Simulation summary

With CCSD(T)//PBE0-D3(BJ), we obtain for the gas-phase reaction PdF2 → PdF + F (remark: not checked against measurements; spin-orbit coupling is treated only roughly; a ground state's spin is unsure) a reaction enthalpy for bond cleavage at 298 K of 289.0 kJ mol⁻¹.
Calculations on the gas-phase reaction Sn(acac)2 → Sn(acac) + acac (acac: acetylacetonato) with ωB97M(2)//PBE0-D3(BJ) (remark: not checked against measurements) yield a reaction enthalpy for bond cleavage at 298 K of 357.2 kJ mol⁻¹.
With ωB97M(2)//PBE0-D3(BJ), we obtain for the gas-phase reaction BMe2(OEt) → BMe(OEt) + Me (remark: not checked against measurements) a reaction enthalpy for bond cleavage at 298 K of 432.8 kJ mol⁻¹.
Calculations on the gas-phase reaction Pt(PF3)3 → Pt(PF3)2 + PF3 with ωB97M-V//PBE0-D3(BJ) (remark: not checked against measurements) yield a reaction enthalpy for bond cleavage at 298 K of 130.9 kJ mol⁻¹, a Gibbs energy change on reaction at 298 K and 1 bar of 82 kJ mol⁻¹, a Gibbs energy change on reaction at 500 K and 1 bar of 47 kJ mol⁻¹ and a Gibbs energy change on reaction at 700 K and 1 bar of 12 kJ mol⁻¹.
With CCSD(T)//PBE0-D3(BJ), we obtain for the gas-phase reaction InCl2(OEt) → InCl2 + OEt (remark: not checked against measurements) a reaction enthalpy for bond cleavage at 298 K of 293.5 kJ mol⁻¹.
With PBE0-D3(BJ), we obtain for the gas-phase reaction SiMeF3 → SiMeF2 + F a reaction enthalpy for bond cleavage at 298 K of 658.4 kJ mol⁻¹ and a ΔS_rxn at 298 K and 1 bar of 155 J/(mol K).
Calculations on the gas-phase reaction ReO3(NH2) → ReO3 + NH2 with ωB97M-V//PBE0-D3(BJ) (remark: not checked against measurements) yield a reaction enthalpy for bond cleavage at 298 K of 378.0 kJ mol⁻¹, a Gibbs energy change on reaction at 298 K and 1 bar of 332 kJ mol⁻¹, a Gibbs energy change on reaction at 500 K and 1 bar of 300 kJ mol⁻¹ and a Gibbs energy change on reaction at 700 K and 1 bar of 270 kJ mol⁻¹.
Calculations on the gas-phase reaction Si(NHMe)4 → Si(NHMe)3 + NHMe with r2SCAN-D4//PBE0-D3(BJ) (remark: not checked against measurements) yield a reaction enthalpy for bond cleavage at 298 K of 408.1 kJ mol⁻¹.
Calculations on the gas-phase reaction SiH3(NsBu2) → SiH2(NsBu2) + H with ωB97M-V//PBE0-D3(BJ) yield a reaction enthalpy for bond cleavage at 298 K of 374.4 kJ mol⁻¹, a Gibbs energy change on reaction at 298 K and 1 bar of 340 kJ mol⁻¹, a Gibbs energy change on reaction at 500 K and 1 bar of 316 kJ mol⁻¹ and a Gibbs energy change on reaction at 700 K and 1 bar of 290 kJ mol⁻¹.
Calculations on the gas-phase reaction Zn(NiPr2)2 → Zn(NiPr2) + NiPr2 with PBE0-D3(BJ) (remark: not checked against measurements) yield a reaction enthalpy for bond cleavage at 298 K of 294.9 kJ mol⁻¹ and a ΔS_rxn at 298 K and 1 bar of 211 J/(mol K).
Calculations on the gas-phase reaction MnCp(CO)2(NCMe) → MnCp(CO)2 + MeCN (NCMe: acetonitrile) with PBE0-D3(BJ) (remark: this method missed its lab check; a ground state's spin is unsure) yield a reaction enthalpy for bond cleavage at 298 K of 106.6 kJ mol⁻¹ and a ΔS_rxn at 298 K and 1 bar of 172 J/(mol K).
With PBE0-D3(BJ), we obtain for the gas-phase reaction Se(NMe2) → Se + NMe2 (remark: not checked against measurements) a reaction enthalpy for bond cleavage at 298 K of 245.2 kJ mol⁻¹ and a ΔS_rxn at 298 K and 1 bar of 129 J/(mol K).
Calculations on the gas-phase reaction InMe3(NCMe) → InMe3 + MeCN (NCMe: acetonitrile) with PBE0-D3(BJ) (remark: this method missed its lab check) yield a reaction enthalpy for bond cleavage at 298 K of 39.5 kJ mol⁻¹ and a ΔS_rxn at 298 K and 1 bar of 128 J/(mol K).
With CCSD(T)//PBE0-D3(BJ), we obtain for the gas-phase reaction Si(SiH3)(NMe2)3 → Si(SiH3)(NMe2)2 + NMe2 (remark: not checked against measurements) a reaction enthalpy for bond cleavage at 298 K of 390.8 kJ mol⁻¹.
Calculations on the gas-phase reaction InMe2Et → InMeEt + Me with ωB97M-V//PBE0-D3(BJ) (remark: not checked against measurements) yield a reaction enthalpy for bond cleavage at 298 K of 268.3 kJ mol⁻¹, a Gibbs energy change on reaction at 298 K and 1 bar of 225 kJ mol⁻¹, a Gibbs energy change on reaction at 500 K and 1 bar of 194 kJ mol⁻¹ and a Gibbs energy change on reaction at 700 K and 1 bar of 163 kJ mol⁻¹.
Calculations on the gas-phase reaction SbI2 → SbI + I with PBE0-D3(BJ) yield a reaction enthalpy for bond cleavage at 298 K of 205.6 kJ mol⁻¹ and a ΔS_rxn at 298 K and 1 bar of 104 J/(mol K).